harmonic transition-state theory on rev-vdW-DF2 run on reaction TaH(NH2)Cp2* + H* → Ta(NH2)Cp2* + H2* on N-terminated ε-TaN(10-11) (remark: this method missed its lab check on barriers; an adsorbate's ring lies on the surface, and has nearly left its metal; the path's real top is probably higher; only an estimate, as no saddle converged; a reactant or product has no intact minimum) finished: log10 of the forward rate constant in s⁻¹ (200 °C, per site at unit coverages) = -3.7, log10 of the forward rate constant in s⁻¹ (300 °C, per site at unit coverages) = -0.6, log10 of the forward rate constant in s⁻¹ (400 °C, per site at unit coverages) = 1.6
harmonic transition-state theory on RPBE//rev-vdW-DF2 run on the reaction HfNCl3* → HfCl3* + N* on Hf/N-terminated HfN(100) (remark: the saddle has no imaginary mode on a rigid slab; the barrier may be too low, as DFT didn't follow the whole path) finished: log10 of the forward rate constant in s⁻¹ (200 °C) = -28.3, log10 of the forward rate constant in s⁻¹ (300 °C) = -21.1, log10 of the forward rate constant in s⁻¹ (400 °C) = -16.1, log10 of the backward rate constant in s⁻¹ (300 °C, per site at unit coverages) = 3.2
harmonic transition-state theory on r²SCAN+rVV10//rev-vdW-DF2 run on dissociation of adsorbed HCOOH into adsorbed HCOO and H on PF₃-precovered Mo(110) (3.6 PF₃ per nm²), supercell area of 1.12 nm² (remark: the same calculation in rev-vdW-DF2 missed its lab check on clean surfaces' barriers) finished: log10 of the forward rate constant in s⁻¹ (200 °C) = 6.8, log10 of the forward rate constant in s⁻¹ (300 °C) = 7.9, log10 of the forward rate constant in s⁻¹ (400 °C) = 8.8, log10 of the backward rate constant in s⁻¹ (300 °C, per site at unit coverages) = -2.9
harmonic transition-state theory on r²SCAN+rVV10//rev-vdW-DF2 run on C₂H₅(ads) → C₂H₄(ads) + H(ads) on tetragonal MoSi₂(110) (Mo/Si termination) (remark: the same calculation in rev-vdW-DF2 missed its lab check on barriers) finished: log10 of the forward rate constant in s⁻¹ (200 °C) = 7.0, log10 of the forward rate constant in s⁻¹ (300 °C) = 8.0, log10 of the forward rate constant in s⁻¹ (400 °C) = 8.7, log10 of the backward rate constant in s⁻¹ (300 °C, per site at unit coverages) = 5.0
harmonic transition-state theory on RPBE//rev-vdW-DF2 run on reaction Si2H6* → SiH3SiH2* + H* on Si-terminated C54-TiSi2(111) precovered with 3.9 (Cp) per nm², supercell area of 1.82 nm² (remark: the layer has a lower arrangement that the search missed; the saddle has no imaginary mode on a rigid slab; getting through the layer probably has a higher barrier; the reactant is unbound in this method, so this means little) finished: log10 of the forward rate constant in s⁻¹ (200 °C) = -2.6, log10 of the forward rate constant in s⁻¹ (300 °C) = -0.4, log10 of the forward rate constant in s⁻¹ (400 °C) = 1.2
harmonic transition-state theory on rev-vdW-DF2 run on Al(iPr-amd)(CH₃)₂* -> Al(CH₃)₂* + iPr-amd* on the Al-terminated (101̄1) surface of Ni₂Al₃, iPr-amd: N,N'-diisopropylacetamidinate (remark: this method missed its lab check on barriers; the saddle has no imaginary mode on a rigid slab; the barrier may be far too high, as the path may not begin at the reactant's lowest pose; the saddle is mainly another motion than the bond's breaking) finished: log10 of the forward rate constant in s⁻¹ (200 °C) = 7.4, log10 of the forward rate constant in s⁻¹ (300 °C) = 8.5, log10 of the forward rate constant in s⁻¹ (400 °C) = 9.3, log10 of the backward rate constant in s⁻¹ (300 °C, per site at unit coverages) = 3.8, log10 of the reaction probability per collision from the gas (300 °C) = 0.0
harmonic transition-state theory on RPBE//rev-vdW-DF2 run on reaction Rh(CH₂CHCH₂)(CO)₂* → Rh(CH₂CHCH)(CO)₂* + H* on Si-terminated MnP-type RhSi(011) (axes b < a < c) precovered with 7.6 I per nm², supercell area of 1.58 nm² (remark: an adsorbed state may be short-lived; the layer rearranges into a higher form than its reference, and a lower one may exist; only an estimate, as no saddle converged; may be too fast, as any rise to the separated fragments isn't counted; the reactant is unbound in this method, so this means little) finished: log10 of the forward rate constant in s⁻¹ (200 °C) = -39.7, log10 of the forward rate constant in s⁻¹ (300 °C) = -31.1, log10 of the forward rate constant in s⁻¹ (400 °C) = -25.1
harmonic transition-state theory on optB88-vdW//rev-vdW-DF2 run on conversion of adsorbed Ti(CH₃)Cl₃ and adsorbed SiH₃ into adsorbed Ti(CH₃)Cl₂ and adsorbed SiH₃Cl on Si/Ti-terminated Ti₅Si₃(0001) (remark: the same calculation in rev-vdW-DF2 missed its lab check on barriers; the program warned about an electronic state; a lower minimum lies just before the saddle; no saddle was found on the path) finished: log10 of the forward rate constant in s⁻¹ (200 °C, per site at unit coverages) = 2.5, log10 of the forward rate constant in s⁻¹ (300 °C, per site at unit coverages) = 4.6, log10 of the forward rate constant in s⁻¹ (400 °C, per site at unit coverages) = 6.1
harmonic transition-state theory on rev-vdW-DF2 run on the reaction CCCH2CH2C(O)O* + O* → CCCH2CHC(O)O* + OH* on Ir(100) (remark: this method missed its lab check on barriers; the barrier may be too low, as DFT didn't follow the whole path) finished: log10 of the forward rate constant in s⁻¹ (200 °C, per site at unit coverages) = 0.1, log10 of the forward rate constant in s⁻¹ (300 °C, per site at unit coverages) = 2.2, log10 of the forward rate constant in s⁻¹ (400 °C, per site at unit coverages) = 3.7, log10 of the backward rate constant in s⁻¹ (300 °C, per site at unit coverages) = 2.7
harmonic transition-state theory on rev-vdW-DF2 run on dissociation of adsorbed CH₃CH₂OH into adsorbed CH₃CHOH and H on CH₂CHCHCH₂-precovered Ru(0001) (2.0 CH₂CHCHCH₂ per nm²), supercell area of 1.02 nm² (remark: this method missed its lab check on clean surfaces' barriers) finished: log10 of the forward rate constant in s⁻¹ (200 °C) = 5.8, log10 of the forward rate constant in s⁻¹ (300 °C) = 7.0, log10 of the forward rate constant in s⁻¹ (400 °C) = 7.8, log10 of the backward rate constant in s⁻¹ (300 °C, per site at unit coverages) = 5.3
harmonic transition-state theory on optB88-vdW//rev-vdW-DF2 run on reaction ScCp2Cl* → Sc(cyclo[CCHCHCHCH])CpCl* + H* on Al/Sc-terminated Al3Sc(111) precovered with 6.9 CH3 per nm², supercell area of 2.03 nm² (remark: the same calculation in rev-vdW-DF2 missed its lab check on clean surfaces' barriers; the barrier may be far too high, as the path may not begin at the reactant's lowest pose; the surface itself rearranges; the layer rearranges into a higher form than its reference, and a lower one may exist; may be too fast, as any rise to the separated fragments isn't counted) finished: log10 of the forward rate constant in s⁻¹ (200 °C) = -5.1, log10 of the forward rate constant in s⁻¹ (300 °C) = -2.0, log10 of the forward rate constant in s⁻¹ (400 °C) = 0.2, log10 of the reaction probability per collision from the gas (300 °C, if the layer doesn't block it) = -11.6
harmonic transition-state theory on r²SCAN+rVV10//rev-vdW-DF2 run on the reaction OC(O)CHC(O)O* → OC(O)CHCO* + O* on Pt(111) (remark: the same calculation in rev-vdW-DF2 missed its lab check on barriers) finished: log10 of the forward rate constant in s⁻¹ (200 °C) = 1.2, log10 of the forward rate constant in s⁻¹ (300 °C) = 3.3, log10 of the forward rate constant in s⁻¹ (400 °C) = 4.8, log10 of the backward rate constant in s⁻¹ (300 °C, per site at unit coverages) = 3.0
harmonic transition-state theory on rev-vdW-DF2 run on reaction Al(EtCp)Cl* → AlCl* + (EtCp)* on Al-terminated NiAl(100) (remark: this method missed its lab check on barriers; an adsorbate's ring lies on the surface, and has nearly left its metal; the barrier may be far too high, as the path may not begin at the reactant's lowest pose; no saddle, as the path falls straight to the products) finished: log10 of the forward rate constant in s⁻¹ (200 °C) = 8.2, log10 of the forward rate constant in s⁻¹ (300 °C) = 9.4, log10 of the forward rate constant in s⁻¹ (400 °C) = 10.2
harmonic transition-state theory on RPBE//rev-vdW-DF2 run on reaction Rh(CH2CHCHCH2)(Cp)* → Rh(cyclo[CCHCHCHCH])(CH2CHCHCH2)* + H* on Rh(111) (remark: an adsorbate's ring lies on the surface, and has nearly left its metal) finished: log10 of the forward rate constant in s⁻¹ (200 °C) = 6.4, log10 of the forward rate constant in s⁻¹ (300 °C) = 7.4, log10 of the forward rate constant in s⁻¹ (400 °C) = 8.2, log10 of the backward rate constant in s⁻¹ (300 °C, per site at unit coverages) = 1.9
harmonic transition-state theory on RPBE//rev-vdW-DF2 run on the reaction CoCp(CO)2* → CoCp(CO)* + CO* on Co/Si-terminated CoSi(100) precovered with 14.1 Si per nm², 1.56 nm² cell (remark: the surface itself rearranges; only an estimate, as no saddle converged; may be too fast, as any rise to the separated fragments isn't counted; the reactant is unbound in this method, so this means little) finished: log10 of the forward rate constant in s⁻¹ (200 °C) = 10.6, log10 of the forward rate constant in s⁻¹ (300 °C) = 10.9, log10 of the forward rate constant in s⁻¹ (400 °C) = 11.1
harmonic transition-state theory on RPBE//rev-vdW-DF2 run on the reaction CH2CC* → CHCC* + H* on Al/Ru-terminated RuAl(110) finished: log10 of the forward rate constant in s⁻¹ (200 °C) = 8.0, log10 of the forward rate constant in s⁻¹ (300 °C) = 8.9, log10 of the forward rate constant in s⁻¹ (400 °C) = 9.4, log10 of the backward rate constant in s⁻¹ (300 °C, per site at unit coverages) = 7.4
harmonic transition-state theory on optB88-vdW//rev-vdW-DF2 run on TaCl₅* + H* → TaCl₄* + HCl* at the Si-terminated (101̄2) facet of TaSi₂ with 13.8 H per nm² already preadsorbed, supercell area of 1.53 nm² (remark: the same calculation in rev-vdW-DF2 missed its lab check on clean surfaces' barriers; the surface itself rearranges; the layer rearranges into a higher form than its reference, and a lower one may exist; the barrier may be too low, as DFT didn't follow the whole path; DFT didn't follow the whole path; may be too fast, as any rise to the separated fragments isn't counted) finished: log10 of the forward rate constant in s⁻¹ (200 °C, per site at unit coverages) = -7.2, log10 of the forward rate constant in s⁻¹ (300 °C, per site at unit coverages) = -3.6, log10 of the forward rate constant in s⁻¹ (400 °C, per site at unit coverages) = -1.1
harmonic transition-state theory on rev-vdW-DF2 run on adsorbed CH₃N → adsorbed CH₂N + adsorbed H on θ-CuAl₂(101) with Al/Cu termination (remark: this method missed its lab check on barriers) finished: log10 of the forward rate constant in s⁻¹ (200 °C) = 0.0, log10 of the forward rate constant in s⁻¹ (300 °C) = 2.2, log10 of the forward rate constant in s⁻¹ (400 °C) = 3.8, log10 of the backward rate constant in s⁻¹ (300 °C, per site at unit coverages) = 6.5
harmonic transition-state theory on r²SCAN+rVV10//rev-vdW-DF2 run on the reaction SiH2I2* → SiH2I* + I* on Si-terminated NbSi2(10-12) precovered with 7.8 CH3O per nm², 1.53 nm² cell (remark: the same calculation in rev-vdW-DF2 missed its lab check on clean surfaces' barriers; the surface itself rearranges; it may split as it lands; the saddle has no imaginary mode on a rigid slab; the layer rearranges into a higher form than its reference, and a lower one may exist) finished: log10 of the forward rate constant in s⁻¹ (200 °C) = -19.0, log10 of the forward rate constant in s⁻¹ (300 °C) = -13.8, log10 of the forward rate constant in s⁻¹ (400 °C) = -10.1
harmonic transition-state theory on RPBE//rev-vdW-DF2 run on reaction Si(CH3)(N(CH3)2)* → N(CH3)2* + SiCH3* on W(110) finished: log10 of the forward rate constant in s⁻¹ (200 °C) = 5.6, log10 of the forward rate constant in s⁻¹ (300 °C) = 7.0, log10 of the forward rate constant in s⁻¹ (400 °C) = 8.0, log10 of the backward rate constant in s⁻¹ (300 °C, per site at unit coverages) = 1.0
harmonic transition-state theory on RPBE//rev-vdW-DF2 run on the reaction N(CH3)2* → CH3NCH2* + H* on Ni/Si-terminated NiSi(010) (axes b < a < c) (remark: the barrier may be too low, as DFT didn't follow the whole path) finished: log10 of the forward rate constant in s⁻¹ (200 °C) = 7.2, log10 of the forward rate constant in s⁻¹ (300 °C) = 8.2, log10 of the forward rate constant in s⁻¹ (400 °C) = 9.0, log10 of the backward rate constant in s⁻¹ (300 °C, per site at unit coverages) = 3.4
harmonic transition-state theory on RPBE//rev-vdW-DF2 run on SiBrCl₂* → SiBrCl* + Cl* on Si-terminated HfSi(210) (b < c < a) finished: log10 of the forward rate constant in s⁻¹ (200 °C) = 11.8, log10 of the forward rate constant in s⁻¹ (300 °C) = 12.0, log10 of the forward rate constant in s⁻¹ (400 °C) = 12.1, log10 of the backward rate constant in s⁻¹ (300 °C, per site at unit coverages) = 9.0
harmonic transition-state theory on optB88-vdW//rev-vdW-DF2 run on the reaction Co(tmeda)* → Co(CH3N(CH3)CH2CHN(CH3)CH3)* + H* on Co/Si-terminated CoSi2(110), tmeda: tetramethylethylenediamine (remark: the same calculation in rev-vdW-DF2 missed its lab check on barriers) finished: log10 of the forward rate constant in s⁻¹ (200 °C) = 6.7, log10 of the forward rate constant in s⁻¹ (300 °C) = 8.0, log10 of the forward rate constant in s⁻¹ (400 °C) = 8.9, log10 of the backward rate constant in s⁻¹ (300 °C, per site at unit coverages) = 4.9
harmonic transition-state theory on optB88-vdW//rev-vdW-DF2 run on the reaction Zr(CH3CH(CH2)CH3)Br3* + H* → ZrBr3* + CH3CH(CH3)CH3* on Al-terminated D023-ZrAl3(110) (remark: the same calculation in rev-vdW-DF2 missed its lab check on barriers) finished: log10 of the forward rate constant in s⁻¹ (200 °C, per site at unit coverages) = 5.2, log10 of the forward rate constant in s⁻¹ (300 °C, per site at unit coverages) = 6.6, log10 of the forward rate constant in s⁻¹ (400 °C, per site at unit coverages) = 7.6, log10 of the backward rate constant in s⁻¹ (300 °C, per site at unit coverages) = 6.6
harmonic transition-state theory on RPBE//rev-vdW-DF2 run on the reaction Si3H8* → SiH3SiHSiH3* + H* on Si-terminated PtSi(011) (axes b < a < c) precovered with 4.4 PF3 per nm², 1.58 nm² cell (remark: the layer has a lower arrangement that the search missed; the search may have missed a lower arrangement of the layer; may be too fast, as any rise to the separated fragments isn't counted; the reactant is unbound in this method, so this means little) finished: log10 of the forward rate constant in s⁻¹ (200 °C) = 2.5, log10 of the forward rate constant in s⁻¹ (300 °C) = 4.0, log10 of the forward rate constant in s⁻¹ (400 °C) = 5.0
harmonic transition-state theory on r²SCAN+rVV10//rev-vdW-DF2 run on reaction H2O* + O* → 2 OH* on Al/Co-terminated CoAl(110) precovered with 6.6 AlCl per nm², supercell area of 0.91 nm² (remark: the same calculation in rev-vdW-DF2 missed its lab check on clean surfaces' barriers; an adsorbed state may be short-lived; the slab's lower magnetic state isn't used) finished: log10 of the forward rate constant in s⁻¹ (200 °C, per site at unit coverages) = 9.3, log10 of the forward rate constant in s⁻¹ (300 °C, per site at unit coverages) = 9.8, log10 of the forward rate constant in s⁻¹ (400 °C, per site at unit coverages) = 10.1
harmonic transition-state theory on rev-vdW-DF2 run on the reaction CH2CCHCCH* → CH2CCHCC* + H* on Al/Cu-terminated η2-CuAl(001) (axes b < c < a) (remark: this method missed its lab check on barriers) finished: log10 of the forward rate constant in s⁻¹ (200 °C) = 4.1, log10 of the forward rate constant in s⁻¹ (300 °C) = 5.7, log10 of the forward rate constant in s⁻¹ (400 °C) = 6.9, log10 of the backward rate constant in s⁻¹ (300 °C, per site at unit coverages) = 6.1, log10 of the reaction probability per collision from the gas (300 °C) = 0.0
harmonic transition-state theory on r²SCAN+rVV10//rev-vdW-DF2 run on CCHCHCHCC* dissociation into CHCHCHC* + C2* on the silicon-terminated (210) surface of TiSi (b < c < a setting) (remark: the same calculation in rev-vdW-DF2 missed its lab check on barriers; a much lower path may exist) finished: log10 of the forward rate constant in s⁻¹ (200 °C) = -3.7, log10 of the forward rate constant in s⁻¹ (300 °C) = -0.8, log10 of the forward rate constant in s⁻¹ (400 °C) = 1.2, log10 of the backward rate constant in s⁻¹ (300 °C, per site at unit coverages) = -1.2